Calculated properties

HfSi5N8 (space group I-4, tetragonal), -1.6% uniaxial strain along [001]
functional: PBE0@PBE
calculated VBM–CBM gap: 5.52 eV

PbCdS2 (space group R3m)
functional: HSE06@PBE
calculated VBM–CBM gap: 1.68 eV